* monoclinic gallium sesquioxide, defect pair of calcium on the gallium site and tin on the gallium site, in its lowest form at each charge: DFT-HSE06 (remark: not checked against measurements) change in formation energy at a hydrostatic volume change of -1.5% (charge 0) 309 meV, change in formation energy at a hydrostatic volume change of +1.5% (charge 0) -305 meV, change in formation energy at -2% biaxial strain in the (001) plane (charge 0) 609 meV, change in formation energy at +2% biaxial strain in the (001) plane (charge 0) -639 meV, change in formation energy at -1% strain under uniaxial stress along [100] (charge 0) 64 meV, change in formation energy at +1% strain under uniaxial stress along [100] (charge 0) -64 meV